DFT results

* trigonal Ga₆PAs₂Sb₃ [P3m1, No. 156]: DFT-PBEsol K0 60 GPa
* orthorhombic La-In-Ga-Sn compound LaInGaSn [Pmmm, No. 47]: DFT-PBEsol K0 63 GPa
* orthorhombic Al₂BAs₂Sb [Imm2, No. 44]: PET-OMat-S+D3(BJ) (machine-learned potential) K0 80 GPa
* monoclinic MgPb₂SnSe₂S₂ [P2/m, No. 10]: MACE-MPA-0 (machine-learned potential) K0 51 GPa